DFT results

| crystal | symmetry | functional | remark | energy of mixing from PtSSe and PtSTe in the Cm structure [meV/atom] |
|---|---|---|---|---|
| Pt3S3TeSe2 | Cm | LDA | doubtful: it includes the strain energy of another functional's geometry | -1.800 |